First-principles data

At the MACE-MPA-0 (machine-learned potential) level, tetragonal YZnSn$_2$ (P4/nmm) (+0.5% biaxial strain in the (001) plane) (remark: without LO-TO splitting) shows a highest optical phonon frequency at Γ of 166 1/cm.
According to DFT (PBEsol), cubic HfPdCu$_4$ (F$\bar{4}$3m) (remark: without LO-TO splitting) has a highest optical phonon frequency at Γ of 360 1/cm.
According to SevenNet-l3i5 (machine-learned potential), Sr2CN2F2 (P-3m1) (-1% uniaxial strain along [1-100]) (remark: without LO-TO splitting) has a highest optical phonon frequency at Γ of 2138 1/cm.
According to DFT (PBEsol), rhombohedral TlSbF$_6$ (R$\bar{3}$) (remark: without LO-TO splitting) has a highest optical phonon frequency at Γ of 604 1/cm.